Zr0.25Lu0.75Ge2 (Cmcm), random alloy | r²SCAN | volume: 19.4 Å³ per atom
MgZnTeSe (R3m), Cr on Mg's site | r2SCAN+rVV10 with HSE06 band edges | zero phonon line (hole capture at charge -1): 1.52 eV | relaxation energy (hole capture at charge -1): 0.20 eV | mean phonon energy (hole capture at charge -1): 24 meV | lower bound on the Huang Rhys factor (hole capture at charge -1): 8.2 | classical barrier to nonradiative capture (hole capture at charge -1): 2.18 eV | emission peak if radiative (hole capture at charge -1): 1.32 eV
K2NaNiF6 (I4/mmm), (110) surface, ending in half a plane of K over F | r2SCAN+U | tensile surface stress averaged over directions: -0.8 N/m
tetragonal TiPt5Ga (100) (P4/mmm), terminated by TiPt2 over Pt3Ga | r²SCAN | work function: 4.97 eV
monoclinic Zn2Si2SbAs3 (C2), Si-site P (PSi) | r2SCAN with HSE06 band edges | zero phonon line (hole capture at charge 0): 0.98 eV | relaxation energy (hole capture at charge 0): 0.20 eV | mean phonon energy (hole capture at charge 0): 23 meV | lower bound on the Huang Rhys factor (hole capture at charge 0): 8.7 | classical barrier to nonradiative capture (hole capture at charge 0): 0.79 eV | emission peak if radiative (hole capture at charge 0): 0.79 eV
BiSiTe3 (P-31m), (11-26) surface, ending in 1.5 Te (out of BiSiTe3) over Si0.5Te1.5 (out of BiSiTe3), BiSi0.5Te1.5 (out of BiSiTe3), BiSiTe1.5 (out of BiSiTe3) and BiSiTe3 | r2SCAN+rVV10 | tensile surface stress averaged over directions: 0.1 N/m
monoclinic InGaZnO4 (IGZO) (P2/m), vacancy–Sn defect pair (VZn–SnIn), ordered alloy phase | HSE (remark: Sn_In–v_Zn can rearrange into a lower defect; the host may rearrange around v_Zn(0)) | binding energy (positive if they attract) (between neutral defects): 2.19 eV
triclinic Hf3ZrO8 (P-1), Zr self-interstitial (Zr_{i}) | r2SCAN with HSE06 band edges (remark: further charges may be stable) | emission width at 300 K (hole capture at charge +3): 0.63 eV
ceria (CeO2) (Fm-3m), Sc on Ce's site next to a vacancy of O | HSE (remark: a lower state of Sc_Ce–v_O(0) may be missing; shallow levels aren't counted) | lowest stable charge: 0 e
monoclinic Ag2TeS3 (Cc), Te-site Sb (SbTe), in the growth limit that most favours this defect | r2SCAN with HSE06 band edges | formation energy with Fermi level at valence band top (charge +2): 0.79 eV | formation energy with Fermi level at valence band top (charge +1): 0.48 eV | formation energy with Fermi level at valence band top (charge 0): 1.18 eV | formation energy with Fermi level at valence band top (charge -1): 1.27 eV
tetragonal Ba2FeO3F (102) (P4/nmm), terminated by a half layer of O over Fe, a half layer of Ba, O, a half layer of O and F, from the bulk band edges | HSE | electron affinity: 0.65 eV
cubic La2Fe2O7 (Fd-3m) | r²SCAN | net magnetic moment: 0.00 μB per atom